Computed values

| formula | case | functional | remark | E_b (>0 bound, free-atom H and F reference), q = +1 conserved [eV] | E_b (>0 bound, free-atom H and F reference), q = 0 conserved [eV] | binding energy of one H and one F atom with respect to free atoms, positive for bound, Fermi level at the amorphous HfO2 conduction-band edge [eV] |
|---|---|---|---|---|---|---|
| V_O with H and F added, near the amorphous HfO2/amorphous SiO2 interface | 1.2 Å deep in a-HfO2, measured from interface 1 | HISS | one site in one model; not checked against measurements | 7.50 | 9.26 | 9.26 |